Ba1 Ca1 Cs2 Se4 Zn1 in Cm, No. 8, +3% biaxial strain in the (010) plane / r2SCAN meta-GGA / longest Ca bond length in the first coordination shell: 2.804 Å / relative change in the (010) interplanar spacing: -1.612 %
Ca3 Ge1 O8 Sr3 in C2/m, No. 12, +3% biaxial strain in the (001) plane / r2SCAN meta-GGA / longest Ca bond length in the first coordination shell: 2.535 Å / relative change in the (001) interplanar spacing: -1.586 %
Ca5NbO6 in C2/m, +1.2% uniaxial strain along [100] / DFT (PBEsol) / longest Ca bond length in the first coordination shell: 2.457 Å / strain averaged over the two transverse directions: -0.298 %
Ca1 Ge1 Hf1 O5 in C2/c, No. 15, +3% biaxial strain in the (001) plane / r2SCAN meta-GGA / longest Ca bond length in the first coordination shell: 2.719 Å / relative change in the (001) interplanar spacing: -2.167 %